First-principles data

| formula | case | method | remark | mean H-Ga ICOHP (added H bonded to 1 Ga) [eV] | mean H-Ga bond order ICOBI (added H bonded to 1 Ga) |
|---|---|---|---|---|---|
| reconstructed clean β-Ga₂O₃(010) surface after adsorption of 7.3 H/nm² | 1.37 nm^2 surface supercell | r2SCAN+rVV10 | a rebuilt layer, which a real surface needn't reach; from a provisional projection | -6.18 | 0.86 |